When the orthorhombic Y<sub>3</sub>Ge<sub>4</sub>(001)/trigonal Si<sub>3</sub>N<sub>4</sub>(10-10) interface is calculated with r2SCAN+rVV10, the shortest interatomic distance across the interface is 2.15 Å and the interface dipole Δ is -0.925 eV.
When the CsCl-type HoMg(110)/calcium ferrite-type SrIn<sub>2</sub>O<sub>4</sub>(101) interface is calculated with r2SCAN+rVV10 (remark: this method failed a lab check: work of separation), the work of separation is 2.86 J m-2.